compound & symmetry & functional & remark & net magnetic moment [μB per atom] \\
\hline
spinel CaY$_{2}$S$_{4}$ & - & r2SCAN & - & 0.00 \\
Na$_{3}$NbS$_{4}$ & I$\bar{4}$3m, #217 & PBE & - & 0.00 \\
SmTl3 & Pm-3m & r2SCAN & 4f moments left out & 0.00 \\
Ba2Ca2Fe4O9 & P4/mmm & r2SCAN & - & 0.00 \\
NaCu$_{2}$GeO$_{4}$ & I$\bar{4}$2m, #121 & r2SCAN & - & 0.12 \\
SmSI & R$\bar{3}$m, #166 & PBE & 4f moments left out & 0.00 \\
Mn3Fe5As4 & P4mm & r2SCAN & the magnetic order is undecided & 0.00 \\
La3Al & Pnma & PBE & - & 0.00 \\
LuAcCl$_{6}$ & P312, #149 & r²SCAN+rVV10 & - & 0.00 \\
HgNb$_{2}$O$_{6}$ & Pbcn, #60 & r2SCAN & - & 0.00 \\
Ru2Ge3 & P-4c2 & r2SCAN & - & 0.00 \\
BaMnO2Cl & Cmcm & r²SCAN+U & - & 0.00 \\
Cu$_{2}$In$_{2}$SiS$_{6}$ & Cc, #9 & r²SCANh & - & 0.00 \\
FeZn & P4/mmm, #123 & r2SCAN & - & 1.26 \\
CrVAsBr2 & P-3m1 & r²SCAN+rVV10 & - & 0.00 \\
WMo2Te6 & Cm & r²SCAN+D4 & - & 0.00 \\
CaFeO2Br & Cmcm & r²SCAN+rVV10 & - & 0.00 \\
LiMn$_{2}$RuO$_{6}$ & R3, #146 & r2SCAN & - & 0.10 \\
AgCu2TaTe4 & P-42m & r²SCAN+D3 & - & 0.00 \\
honeycomb Li$_{2}$IrO$_{3}$ & - & PBE & - & 0.00 \\
Mn$_{2}$Ga$_{3}$ & I4/mmm, #139 & r2SCAN & - & 0.00 \\
WCoP & P$\bar{6}$2m, #189 & r2SCAN & - & 0.00 \\
Sr$_{2}$GaGeN & P2$_{1}$/m, #11 & r2SCAN & - & 0.00 \\
MgCN$_{2}$ & I$\bar{4}$m2, #119 & r2SCAN & - & 0.00 \\
Fe$_{3}$TiO$_{6}$ & P1, #1 & r²SCAN+U & - & 0.00 \\
GdGa$_{3}$ & Pm$\bar{3}$m, #221 & r2SCAN & - & 0.00 \\
LiGdPb & P6$_{3}$mc, #186 & r2SCAN & - & 0.00 \\
LiTlCl$_{2}$ & I4/mcm, #140 & r2SCAN & - & 0.00 \\
InAl$_{3}$Te$_{6}$ & P1, #1 & HSE06 & - & 0.00 \\
LiTl2YCl6 & Fm-3m & r²SCAN+rVV10 & - & 0.00 \\
K$_{2}$PtO$_{2}$ & Immm, #71 & r²SCAN+rVV10 & - & 0.00 \\
Hf2Ni & Pnma & r2SCAN & - & 0.00 \\